Simulation summary

Within r2SCAN+rVV10 with HSE06 band edges, R-3m NaYS2 (10-11) on top of I4/mmm Bi2O2Se (101) is found to have a band offset VBM(NaYS2) − VBM(Bi2O2Se) of -1.05 eV.

I-42d AgInS2 (110) on top of I-42d CuInSe2 (110), lattice match 2 was studied in r2SCAN+rVV10 (remark: not checked against measurements), where its band offset VBM(AgInS2) − VBM(CuInSe2) equals -0.75 eV and its band offset CBM(AgInS2) − CBM(CuInSe2) equals 0.03 eV.

Within r2SCAN+rVV10 with dielectric-dependent hybrid r2SCAN band edges, I-42d CdSnP2 (110) on top of I-42d ZnSnP2 (110) (remark: not checked against measurements) is found to have a band offset VBM(CdSnP2) − VBM(ZnSnP2) of 0.00 eV and a band offset CBM(CdSnP2) − CBM(ZnSnP2) of -0.49 eV.

Within r2SCAN+rVV10 with HSE06 band edges, P-4m2 AlInAs2 (001) [zincblende (100)] on top of P4/nmm PrOCl (001) (remark: 4f levels left out) is found to have a band offset VBM(AlInAs2) − VBM(PrOCl) of 3.08 eV and a band offset CBM(AlInAs2) − CBM(PrOCl) of -1.41 eV.

P6_3/mmc MoS2 (0001) on top of P2_1/c TlAsS2 (001) was studied in r2SCAN+rVV10 with HSE06 band edges, where its band offset VBM(MoS2) − VBM(TlAsS2) equals -0.23 eV and its band offset CBM(MoS2) − CBM(TlAsS2) equals -0.94 eV.

F-43m GaAs (110) on top of I-42d CdSiAs2 (110) was studied in r2SCAN+rVV10 (remark: not checked against measurements), where its band offset VBM(GaAs) − VBM(CdSiAs2) equals 0.19 eV and its band offset CBM(GaAs) − CBM(CdSiAs2) equals 0.00 eV.

Fm-3m YN (100) on top of F-43m Li2AgSb (100) was studied in r2SCAN+rVV10 with HSE06 band edges, where its band offset VBM(YN) − VBM(Li2AgSb) equals -0.80 eV and its band offset CBM(YN) − CBM(Li2AgSb) equals -0.40 eV.

Within r2SCAN+rVV10 with HSE06 band edges, P-3m1 CaMg2As2 (0001) on top of Fm-3m CsH (100) is found to have a band offset VBM(CaMg2As2) − VBM(CsH) of 1.91 eV and a band offset CBM(CaMg2As2) − CBM(CsH) of 0.53 eV.